Simulation summary

| Crystal | Space group | System | Method | Remark | Seebeck coefficient at 900 K (doping 1e+18 per cm³) [μV/K] | Seebeck coefficient at 900 K (doping 1e+19 per cm³) [μV/K] |
|---|---|---|---|---|---|---|
| cadmium oxide (CdO) | R3m, rhombohedral | electrons in the conduction band | r2SCAN+SOC | The undoped crystal's own electrons and holes change the coefficient by 10 μV/K or more up to 10¹⁸ per cm³ at 300 K, up to 10¹⁸ at 600 K and up to 10¹⁹ at 900 K, and the second set's often at heavier doping and lower temperature too. Those values hang on the gap, and on giving electrons and holes the same relaxation time. r2SCAN usually makes a gap too narrow. HSE06 gives these bands a gap of 1.05 eV | -99 | -105 |